Calculated properties

SrZn2InGa [Imm2]
functional: PBEsol
density of states within about 0.2 eV of the Fermi level: 0.347 states/eV per atom
shear modulus (Hill average): 32.94 GPa
Young's modulus (Hill average): 82.67 GPa
Poisson's ratio (Hill average): 0.255
longitudinal speed of sound in a polycrystal: 3.990 km/s
transverse speed of sound in a polycrystal: 2.289 km/s

TaPtCuZn [F-43m], (110) face, 8.7 Å film
functional: PBEsol
density of states within about 0.2 eV of the Fermi level: 0.706 states/eV per atom

ZrIrPtZn [I-4m2], (100) face, 6.1 Å film
functional: PBEsol
density of states within about 0.2 eV of the Fermi level: 0.887 states/eV per atom

Cu4ZnAl [C2/m], (010) face, 3.5 Å film
functional: HSE06
remark: doubtful
density of states within about 0.2 eV of the Fermi level: 0.430 states/eV per atom

VRh [P2/m]
functional: r2SCAN
density of states within about 0.2 eV of the Fermi level: 0.705 states/eV per atom

ordered In0.5Ga0.5As [R-3m], (11-20) face, 7.7 Å film
functional: r²SCAN+SOC
density of states within about 0.2 eV of the Fermi level: 0.245 states/eV per atom

AgIn8 [I4/mmm], (110) face, 13.9 Å film
functional: r²SCAN+SOC
density of states within about 0.2 eV of the Fermi level: 0.405 states/eV per atom

VGaO2 [R-3m], (11-20) surface, 4.1 Å film
functional: HSE06
density of states within about 0.2 eV of the Fermi level: 0.288 states/eV per atom

RuIr3 [R-3m], (11-20) surface, 8.1 Å film
functional: PBEsol
density of states within about 0.2 eV of the Fermi level: 1.257 states/eV per atom

Au2Cu3 [R-3m]
functional: r²SCAN+rVV10
density of states within about 0.2 eV of the Fermi level: 0.281 states/eV per atom

Sc3CuAl2, (101) film, about 12 Å thick ({310} on the underlying cubic axes), with Mg for the outermost Al
functional: HSEsol
density of states within about 0.2 eV of the Fermi level: 0.575 states/eV per atom

ScAgCuIn [F-43m], (110) surface, 11.5 Å film
functional: PBEsol
density of states within about 0.2 eV of the Fermi level: 0.552 states/eV per atom

WAs2 [C2/m], (010) surface, 4.9 Å film
functional: r2SCAN
density of states within about 0.2 eV of the Fermi level: 0.434 states/eV per atom

Ti2TaCo3 [P4/mmm]
functional: HSE06
density of states within about 0.2 eV of the Fermi level: 0.631 states/eV per atom

BaSr2RhO5 [Immm]
functional: HSE06
density of states within about 0.2 eV of the Fermi level: 0.074 states/eV per atom
spin polarisation near the Fermi level: -100 %
largest spin moment on one atom: 0.583 μB

MgCo3Al2 [P4/mmm], (110) face, 8.1 Å film
functional: PBEsol
density of states within about 0.2 eV of the Fermi level: 1.135 states/eV per atom
spin polarisation near the Fermi level: -61.10 %
largest spin moment on one atom: 0.863 μB